## K2BiSbTe4 in C2/m, on the lattice of Tl2BiSbTe4
PBE0 results
calculated smallest direct gap: 2.339 eV

## Si$_{3}$GeN$_{4}$SeO in #1
PBEsol0 results
calculated smallest direct gap: 5.639 eV